| Formula | Symmetry | Case | Method | Remark | Result |
|---|---|---|---|---|---|
| AlW2 | I4/mcm, No. 140 | - | DFT (PBEsol) | - | calculated band gap 0.00 eV |
| GaInO6SnSr | R3, No. 146 | constrained to the SrAlInSnO6 lattice | DFT (r2SCAN) | - | static dielectric constant 11.6 |
| ordered Ga0.5Al0.5P0.75Sb0.25 | P3m1, No. 156 | - | DFT (r2SCAN) | without LO-TO splitting | highest zone-center phonon 437 cm-1 |
| CaAlAsO | P63mc | - | SOGGA11 | - | hole mass (harmonic mean over directions) 0.324 m_e |
| ordered CdS0.6Te0.4 | I-4m2, No. 119 | - | rev-vdW-DF2 | - | formation energy -0.56 eV/atom |
| AsGa5N4 | R3m, No. 160 | - | PET-MAD-S 1.6 (machine-learned potential) | without LO-TO splitting | highest zone-center phonon 686 cm-1 |
| Au2IrRu | I-4m2, No. 119 | - | hybrid DFT (HSE06) | - | elastic constant C13 205.3 GPa; elastic constant C33 342.7 GPa; elastic constant C44 58.27 GPa; Poisson's ratio (Hill average) 0.382; longitudinal speed of sound in a polycrystal 4.233 km/s; transverse speed of sound in a polycrystal 1.850 km/s |
| CuGe2NiY | I-4m2, No. 119 | - | PET-OMat-S (machine-learned potential) | - | formation energy -0.60 eV/atom |
| F6SnSr | R-3m, No. 166 | - | RS-DDH | - | calculated smallest direct gap 10.08 eV |
| BaGaInPd | R3m, No. 160 | - | DFT (r2SCAN) | - | density 6.583 g/cm³; mean distance to the nearest neighbour 2.891 Å; lattice constant a 4.514 Å; lattice constant c 18.36 Å; mean distance from the In site to its 6 nearest neighbours 2.865 Å |
| LiBaScAs2 | I-4m2 | on the lattice of LiBaScP2 | hybrid DFT (HSE06) | - | calculated smallest direct gap 1.442 eV |
| K2CuBi | Cmcm | - | r2SCAN+D4 | - | formation energy -0.26 eV/atom |